Calculated properties

| Crystal | Space group | Functional | Result |
|---|---|---|---|
| Cs2 Na1 Sb3 Sn3 | P3m1 | HSE06 | calculated smallest direct band-gap energy Eg,dir 0.64 eV |
| Ge1 La2 O2 P2 | P4̄m2 | r²SCANh | calculated smallest direct band-gap energy Eg,dir 0.96 eV; calculated Eg^SOC 0.93 eV; crystallographic density Dx 5.32 g/cc; signed distance to the hull of all other phases (positive above) 109 meV/atom |
| Al1 Cs1 Mg1 P2 | Cccm | HSE06 | calculated smallest direct band-gap energy Eg,dir 2.57 eV; crystallographic density Dx 3.09 g/cc; signed distance to the hull of all other phases (positive above) -66 meV/atom |
| GeSi2N2 | Cmc21 | HSE06 | calculated smallest direct band-gap energy Eg,dir 1.92 eV |